Simulation summary

Formula, Space group, Method, Result
rhombohedral Ge3Pb5, R3m, HSE06 hybrid DFT, density of states within about 0.2 eV of the Fermi level 0.176 states/eV per atom
trigonal CdZrSeO6, P312, MACE-MPA-0 (machine-learned potential), volume 13 Å³ per atom